First-principles data

| Formula | System | Theory | Remark | Transition-state energy referenced to the vapor-phase reactant [eV] |
|---|---|---|---|---|
| the reaction MoBr4* → MoBr3* + Br* on Mo(110) precovered with 5.3 I per nm² | 1.12 nm² cell | optB88-vdW//rev-vdW-DF2 | the same calculation in rev-vdW-DF2 missed its lab check on clean surfaces' barriers; the barrier may be too high, as the path starts above the reactants' lowest state; the layer rearranges into a higher form than its reference, and a lower one may exist; the barrier may be too low, as DFT didn't follow the whole path | -1.78 |
| reaction Ru(EtCp)(dmpd)* → Ru(CH3C(CH)CHC(CH2)CH3)(EtCp)* + H* on Ru(0001) precovered with 0.6 (EtCp) per nm² | 1.59 nm² cell, dmpd: 2,4-dimethylpentadienyl | r²SCAN+rVV10//rev-vdW-DF2 | the same calculation in rev-vdW-DF2 missed its lab check on clean surfaces' barriers; any barrier to entering the layer is left out | -1.28 |